[r2SCAN+U+rVV10] CoF2·2H2O (Imm2): computed smallest valence-to-conduction band separation at the same k-point = 3.86 eV
[HSE06] trigonal Ti2PoO6 (P-31m, no. 162): computed smallest valence-to-conduction band separation at the same k-point = 2.78 eV
[r2SCAN+rVV10] KCd2BS4 (I-42m): magnetic moment = 0.00 μB/atom
[r2SCAN+rVV10] rhombohedral Cs3AsCl6 (R-3c, no. 167): E_f = -1.78 eV atom⁻¹
[HSE06] monoclinic cobalt technetium oxide (CoTc2O8) (C2/c, no. 15): computed electronic band gap = 2.96 eV
[r²SCAN] triclinic Fe2B2O5 (P-1, no. 2): magnetic moment = 0.00 μB/atom
[HSE06] rhombohedral calcium mercury fluoride (Ca2HgF6) (R-3m, no. 166): computed smallest valence-to-conduction band separation at the same k-point = 4.59 eV
[PBE] CsYSn2S6 (Cmcm): magnetic moment = 0.00 μB/atom